DFT-r2SCAN predicts that HfSiAs in I4/mmm has a crystal density of 8.79 g/cm³, an E_compound − E_competing phases of 81 meV/atom, a cohesive energy per atom of 5.32 eV per atom and a DOS(EF) of 0.26 per eV per atom.